non-crystalline HfO2 bearing 6.7 OH nm⁻², then with F in place of OH at 6.7 nm⁻², recoil ejection of HfF from the surface, outward normal recoil of the entire HfF group, E = 16.91 eV (2 Hf-O + 3 Hf-F bonds to the substrate, Hf depth 1.90 Å from the topmost atom), 1.19 nm² lateral cell, 0 K, 1 trajectory, ejected fragment = kicked atoms + ligands carried along − any that split off by r2SCAN molecular dynamics (remark: a learned potential made the glass) → m_sph of the departing fragment at t = 173.86 fs 0.00 Bohr magnetons, m_sph of the departing fragment at t = 222.71 fs 0.01 Bohr magnetons